Within LDA, hexagonal NbW4CrN6 (P-6m2, No. 187) (ferromagnetic) (remark: doubtful: it includes the strain energy of another functional's geometry) is found to have a heat of formation of -0.71 eV per atom.
trigonal Nb3TiGe2Sn2 (P3m1, No. 156) was studied in PBEsol, where its density of states N(E) averaged over approximately EF ± 0.2 eV equals 0.488 states/eV per atom, its Hill shear modulus equals 52.67 GPa, its Hill-averaged Young's modulus equals 139.2 GPa, its elastic constant C11 equals 158.7 GPa, its elastic constant C12 equals 105.1 GPa and its elastic constant C13 equals 117.5 GPa.
Within HSE06, MgPt2 (Fd-3m) is found to have a computed band gap Eg of 0.00 eV.
Within N12, KTlBr2 (R-3m) (remark: without LO-TO splitting) is found to have a top zone-centre optical mode of 116 cm^-1.
Within GFN1-xTB (tight binding), tetragonal W8Pt (I4/mmm, No. 139) (pressure: 4 GPa) is found to have a mean atomic volume of 17.0 A^3/atom.
hexagonal Nb4InGaC2 (P-6m2, No. 187) was studied in WC, where its density of states N(E) averaged over approximately EF ± 0.2 eV equals 0.451 states/eV per atom.
SnPt2S4Se2 (P3m1) was studied in MS-PBEl, where its onset of the high-absorption region (α ≥ 10/μm) equals 1.563 eV, its R(589 nm) equals 44.60 %, its n(589 nm) equals 4.073, its optical constant k at λ = 589 nm equals 1.916, its n(193 nm) equals 2.527 and its optical constant k at λ = 193 nm equals 1.945.
Within PBEsol, tetragonal LiBSe2 (I-42d, No. 122) (-1% [001] uniaxial strain) is found to have an onset of the high-absorption region (α ≥ 10/μm) of 3.717 eV, a R(589 nm) of 23.01 %, a n(589 nm) of 2.844, an optical constant k at λ = 589 nm of 0.000, a n(193 nm) of 2.263 and an optical constant k at λ = 193 nm of 2.314.
monoclinic C4HClN2S2 (P21/c, No. 14) (pressure: 1 GPa) was studied in HSE06+D3(BJ) (remark: without LO-TO splitting), where its top zone-centre optical mode equals 3202 cm^-1.
NiCu3 (Pmm2) was studied in HSE06, where its computed band gap Eg equals 0.00 eV. As measured, Cu0.75Ni0.25 (alloy, Fm-3m) has a band gap of 0 eV (metallic, no gap).
Within MACE-MPA-0 (machine-learned potential), hexagonal TiCo6Ge6 (P6/mmm, No. 191) ([11-20] axis strained by -3%, remaining dimensions unchanged) is found to have an E(ε) − E(0) of 11.87 meV per atom and a σ (uniaxial, tension positive) of -9.967 GPa.
Within r²SCAN+D3(BJ), trigonal V3TaS2Se4Te2 (P3m1, No. 156) is found to have a total magnetic moment per atom of 0.31 μ_B/atom.
Within r2SCAN, hexagonal Fe4InGaN2 (P-6m2, No. 187) (remark: doubtful) is found to have an elastic constant C44 of 56.19 GPa, a ν (Hill average) of 0.335, a polycrystalline longitudinal elastic wave velocity vl of 5.580 km/s, a vt (polycrystal) of 2.783 km/s and an elastic-constant Debye temperature TD of 412.5 K.
orthorhombic Zr2Ru3IrSi2Ge (Amm2, No. 38) was studied in PET-OMat-S (machine-learned potential), where its bulk modulus B equals 203 GPa.
Within SCAN+rVV10, hR24-WB3 is found to have a heat of formation of -0.24 eV per atom.
CdSc2SnO6 (R3) was studied in r2SCAN, where its onset of the high-absorption region (α ≥ 10/μm) equals 4.487 eV, its R(589 nm) equals 12.79 %, its n(589 nm) equals 2.114, its optical constant k at λ = 589 nm equals 0.000, its n(193 nm) equals 2.507 and its optical constant k at λ = 193 nm equals 1.311.
Within r²SCAN+D3(BJ), C2H6N10O2 (P-1) (+2% biaxial strain in the (001) plane, other dimensions held) (remark: doubtful) is found to have an electron effective mass of 4.45 m_e.
trigonal BaScCoO6 (P312, No. 149) was studied in BEEF-vdW, where its density of states N(E) averaged over approximately EF ± 0.2 eV equals 0.663 states/eV per atom, its near-EF spin polarization equals -99.98 % and its largest single-site spin moment (m_max) equals 1.442 μ_B.
Within GW (G₀W₀@r²SCAN), triclinic Ag4In4Se5S3 (P1, No. 1) (biaxially strained by +1% in the (001) plane) is found to have a computed lowest direct bandgap of 0.948 eV.
C10H6Tl2F4N4 (C2/m) was studied in rVV10 (remark: without LO-TO splitting), where its top zone-centre optical mode equals 3239 cm^-1.
Within PBEsol, CsPbBr3 (P4/mbm) (+2.4% biaxial strain in the (001) plane) (remark: doubtful: the result may have an error that comes from the set-up or the analysis) is found to have an electron effective mass of 0.25 m_e.
Within r2SCAN, orthorhombic Y2PbSi (Amm2, No. 38) (in the Y2SiGe lattice) is found to have a vt (polycrystal) of 2.866 km/s and an elastic-constant Debye temperature TD of 338.8 K.
tetragonal Cs2SiCl5Br (I4mm, No. 107) was studied in r2SCAN, where its orientationally averaged effective hole mass (harmonic average) equals 1.642 m_e, its Hill shear modulus equals 6.57 GPa, its Hill-averaged Young's modulus equals 16.71 GPa, its elastic constant C11 equals 22.87 GPa and its elastic constant C12 equals 6.21 GPa.
Within mBEEF, VSe (Cmcm) is found to have a total magnetic moment per atom of 0.00 μ_B/atom.